Q: What does r2SCAN-D4//ωB97X-D3(BJ) give for the gas-phase dissociation As(OEt)2 → As(OEt) + OEt (remark: not checked against measurements; a structure keeps a stray imaginary mode)?
A: The bond strength (BDE, 0 K) is 2.84 eV.

Q: What does PBE0-D3(BJ)//ωB97X-D3(BJ) give for the gas-phase dissociation GaF3(thf) → GaF3 + THF (thf: tetrahydrofuran) (remark: not checked against measurements)?
A: The bond strength (BDE, 0 K) is 1.37 eV.

Task: estimate the PBE0-D3(BJ)//ωB97X-D3(BJ) result for the gas-phase dissociation MoEtCl → MoCl + C2H5 (remark: not checked against measurements).
Answer: bond strength (BDE, 0 K) 2.45 eV

Q: What does r2SCAN-D4//ωB97X-D3(BJ) give for the Ca + OH dissociation channel of the isolated Ca(OH) molecule (remark: not checked against measurements)?
A: The bond strength (BDE, 0 K) is 4.38 eV.

Task: estimate the ωB97M-V//ωB97X-D3(BJ) result for the gas-phase dissociation RuCpMe → RuMe + Cp (remark: not checked against measurements; unsure, as CCSD(T) disagrees).
Answer: bond strength (BDE, 0 K) 3.86 eV

Q: What does r2SCAN-D4//ωB97X-D3(BJ) give for the gas-phase dissociation (SiMe2OMe)2O → CH3OSi(CH3)2OSi(CH3)2OCH2 + H (parent molecule: 1,3-dimethoxytetramethyldisiloxane) (remark: not checked against measurements)?
A: The bond strength (BDE, 0 K) is 3.85 eV.

Q: What does CCSD(T)//ωB97X-D3(BJ) give for the splitting of a free GaHBr2 molecule into neutral GaBr2 and H fragments (remark: not checked against measurements)?
A: The bond strength (BDE, 0 K) is 3.23 eV.

Q: What does r2SCAN-D4//ωB97X-D3(BJ) give for the gas-phase dissociation MoCpH(CO) → MoH(CO) + Cp (remark: not checked against measurements)?
A: The bond strength (BDE, 0 K) is 3.82 eV.

Q: What does B2GP-PLYP-D3(BJ)//ωB97X-D3(BJ) give for the splitting of a free CrBr2 molecule into neutral CrBr and Br fragments (remark: not checked against measurements)?
A: The bond strength (BDE, 0 K) is 3.11 eV.

Q: What does r2SCAN-D4//ωB97X-D3(BJ) give for the splitting of a free (CF3)2CHOH molecule into neutral CF3CH(CF2)OH and F fragments (parent molecule: hexafluoroisopropanol) (remark: not checked against measurements)?
A: The bond strength (BDE, 0 K) is 5.18 eV.

Task: estimate the B2GP-PLYP-D3(BJ)//ωB97X-D3(BJ) result for the gas-phase dissociation SeH(iPr) → SeH + iPr (remark: not checked against measurements).
Answer: bond strength (BDE, 0 K) 2.52 eV

Task: estimate the B2GP-PLYP-D3(BJ)//ωB97X-D3(BJ) result for the gas-phase dissociation SnMe2(CF3) → SnMe(CF3) + CH3 (remark: not checked against measurements).
Answer: bond strength (BDE, 0 K) 1.51 eV

Task: estimate the B2GP-PLYP-D3(BJ)//ωB97X-D3(BJ) result for the splitting of a free GaH2(PH3) molecule into neutral GaH(PH3) and H fragments (remark: not checked against measurements).
Answer: bond strength (BDE, 0 K) 1.88 eV

Task: estimate the PBE0-D3(BJ)//ωB97X-D3(BJ) result for the splitting of a free HfH2F molecule into neutral HfH2 and F fragments (remark: not checked against measurements; a structure keeps a stray imaginary mode).
Answer: bond strength (BDE, 0 K) 6.99 eV

Task: estimate the PBE0-D3(BJ)//ωB97X-D3(BJ) result for the removal of CF3 from gaseous Hf(CF3)Cl3 to leave HfCl3 (remark: not checked against measurements).
Answer: bond strength (BDE, 0 K) 3.01 eV

Task: estimate the ωB97M-V//ωB97X-D3(BJ) result for the gas-phase dissociation SbCl2(NCO) → SbCl2 + NCO (remark: not checked against measurements).
Answer: bond strength (BDE, 0 K) 3.31 eV

Q: What does r2SCAN-D4//ωB97X-D3(BJ) give for the splitting of a free SbCl5 molecule into neutral SbCl4 and Cl fragments (remark: not checked against measurements)?
A: The bond strength (BDE, 0 K) is 2.31 eV.

Task: estimate the ωB97M-V//ωB97X-D3(BJ) result for the gas-phase dissociation SeHPh → SeH + Ph (remark: not checked against measurements).
Answer: bond strength (BDE, 0 K) 3.13 eV

Task: estimate the B2GP-PLYP-D3(BJ)//ωB97X-D3(BJ) result for the splitting of a free AlCl(OH) molecule into neutral Al(OH) and Cl fragments (remark: not checked against measurements).
Answer: bond strength (BDE, 0 K) 2.99 eV

Task: estimate the PBE0-D3(BJ)//ωB97X-D3(BJ) result for the gas-phase dissociation Sn(O)Me2 → SnMe2 + O (remark: not checked against measurements).
Answer: bond strength (BDE, 0 K) 3.55 eV

Task: estimate the r2SCAN-D4//ωB97X-D3(BJ) result for the splitting of a free TeH(SH) molecule into neutral Te(SH) and H fragments (remark: not checked against measurements).
Answer: bond strength (BDE, 0 K) 2.48 eV

Q: What does r2SCAN-D4//ωB97X-D3(BJ) give for the gas-phase dissociation GeMeBr2 → GeBr2 + CH3 (remark: not checked against measurements)?
A: The bond strength (BDE, 0 K) is 1.28 eV.

Task: estimate the CCSD(T)//ωB97X-D3(BJ) result for the splitting of a free VCl3I molecule into neutral VCl3 and I fragments (remark: not checked against measurements; some of this molecule's thresholds have a large triples correction).
Answer: bond strength (BDE, 0 K) 1.85 eV

Q: What does B2GP-PLYP-D3(BJ)//ωB97X-D3(BJ) give for the splitting of a free SnF3I molecule into neutral SnF3 and I fragments (remark: not checked against measurements)?
A: The bond strength (BDE, 0 K) is 2.52 eV.

Task: estimate the B2GP-PLYP-D3(BJ)//ωB97X-D3(BJ) result for the removal of SiH3 from gaseous Rh(SiH3)(CO)3 to leave Rh(CO)3 (remark: not checked against measurements).
Answer: bond strength (BDE, 0 K) 2.96 eV

Q: What does r2SCAN-D4//ωB97X-D3(BJ) give for the splitting of a free CCl4 molecule into neutral CCl3 and Cl fragments (remark: not checked against measurements)?
A: The bond strength (BDE, 0 K) is 2.70 eV.

Q: What does B2GP-PLYP-D3(BJ)//ωB97X-D3(BJ) give for the gas-phase dissociation AlH(NEt2) → Al(NEt2) + H (remark: not checked against measurements)?
A: The bond strength (BDE, 0 K) is 1.75 eV.

Q: What does r2SCAN-D4//ωB97X-D3(BJ) give for the gas-phase dissociation GaH3(NMe3) → GaH3 + NMe3 (remark: not checked against measurements)?
A: The bond strength (BDE, 0 K) is 1.12 eV.

Q: What does CCSD(T)//ωB97X-D3(BJ) give for the splitting of a free HfH2F2 molecule into neutral HfHF2 and H fragments (remark: not checked against measurements)?
A: The bond strength (BDE, 0 K) is 3.43 eV.

Q: What does r2SCAN-D4//ωB97X-D3(BJ) give for the splitting of a free HONO molecule into neutral N(OH) and O fragments (parent molecule: nitrous acid) (remark: not checked against measurements)?
A: The bond strength (BDE, 0 K) is 5.41 eV.

Q: What does ωB97M-V//ωB97X-D3(BJ) give for the gas-phase dissociation Zr(MeCp)2 → Zr(MeCp) + MeCp (remark: not checked against measurements; a ground state's spin is unsure)?
A: The bond strength (BDE, 0 K) is 4.88 eV.

Q: What does CCSD(T)//ωB97X-D3(BJ) give for the gas-phase dissociation TeCl(NMe2) → Te(NMe2) + Cl (remark: not checked against measurements)?
A: The bond strength (BDE, 0 K) is 2.74 eV.